Simulation summary

Compound & Space group & Functional & Result \\
\hline
Ca4Ag3In & R-3m & DFT (r2SCAN) & unscreened Drude plasma energy 3.75 eV; minimum unscreened ħω_p over polarizations 3.55 eV; lowest plasmon energy 10.34 eV; −ε′/ε″ (633 nm) 1.5; total solar absorptance of an opaque surface 30 %; daylight transmission at 10 nm thickness 59 % \\
SnRh$_5$As & P4/mmm, tetragonal & DFT (r2SCAN) & maximum ρλ over the transport axes 11.2 ×10⁻¹⁶ Ω m² \\
Eu(NH3)2Cl2 & C2/m & r2SCAN+rVV10 & closest N–H contact distance 1.02 Å; closest H–Cl contact distance 2.44 Å; closest Eu–N contact distance 2.63 Å \\
Cu8Au4Ge & Pmm2 & DFT (r2SCAN) & intraband plasma frequency 5.64 eV; root-mean-square Fermi velocity 7.58 ×10⁵ m/s; ρ·λ 12.6 ×10⁻¹⁶ Ω m²; minimum plasma energy ħω_p 5.32 eV; ħω_p (max) 5.83 eV; ρ$_{0λ}$ along the best axis 11.8 ×10⁻¹⁶ Ω m² \\
RhHoSi & Pnma, orthorhombic & DFT (r2SCAN) & C$_{abs}$/V of a small sphere in water (400–700 nm) 15 μm²/μm³; C$_{abs}$/V of a small sphere in water (700–1350 nm) 6.5 μm²/μm³ \\
InAgSc & P-62m, hexagonal & DFT (r2SCAN) & bulk modulus K 86 GPa \\
MnCoNiSe$_3$ & P2$_1$/m, monoclinic & r2SCAN+rVV10 & d ln M/d ln V 0.60; bulk modulus B 28.6 GPa \\
Pb$_2$SrBr$_6$ & R-3m, rhombohedral & r2SCAN shifted to the HSE06 gap+SOC & index of refraction at 589 nm for light polarized perpendicular to the c-axis 2.24; refractive index for 589 nm light polarised parallel to the c-axis 2.11 \\